cubic AlCr$_4$Te$_8$ [F$\bar{4}$3m, no. 216], neutral vacant Te site ($\mathrm{Va_{Te}}$) (3-fold site), 26-atom simulation cell / DFT-PBEsol / density of states within about 0.4 eV of the Fermi energy: 0.291 states/eV per atom / spin polarisation in the vicinity of the Fermi level: 74.06 % / net spin magnetization integrated over the cell: 23.93 μ_B / highest spin moment of any atom: 3.232 μ_B